Computed values

Ta2Se [No. 194]; r2SCAN+rVV10; ΔH_f: -0.28 eV/atom
In2TeSe2 [No. 109]; Boltzmann equation in r2SCAN+rVV10; relative coherence contribution to the lattice thermal conductivity at 300 K (BTE, r2SCAN): 5.55 %; max/min LTC anisotropy at 300 K (DFT-r2SCAN + BTE): 1.03; minimum over directions of the lattice thermal conductivity κ_l at 300 K from r2SCAN Boltzmann transport: 1.20 W/m-K; average relative linewidth ⟨Γ/ω⟩ at 300 K from the r2SCAN phonon Boltzmann equation: 1.96 %; directionally averaged lattice thermal conductivity κ_L at 300 K from the r2SCAN phonon BTE: 1.22 W/m-K
V8O15 [No. 2]; r2SCAN+U; largest atom-resolved magnetic moment: 1.35 Bohr magnetons; μ_0M: 0.50 T; absolute value of the spin polarization at E_F: 100 %; energy advantage of parallel spin alignment over the best alternative arrangement: 7 meV per magnetic atom
alpha-CF4 [C2/c], (100) surface; r2SCAN+rVV10; surface formation energy: 0.09 J m-2
BaLaCuTe3 [Cmcm]; DD-RSH-CAM with spin-orbit coupling; calculated band gap: 1.31 eV
B1 BaTe; derived from AMSET without the carriers' screening of phonons (r2SCAN's bands fitted to HSE06's, with spin-orbit coupling), and from the phonons' Boltzmann equation (r2SCAN+rVV10); ZT_max (p-type, T = 900 K, κ_ph scaled from 300 K): 0.213
chalcopyrite AuInTe2, (1 0 0) surface plane; r²SCAN (remark: perhaps lowered by a distortion); surface formation energy: 0.21 J m-2
GdTaO4 [No. 13]; r²SCAN; density: 8.81 g cm⁻³; energy above the convex hull of competing phases: -62 meV per atom; atomization energy per atom: 7.38 eV/atom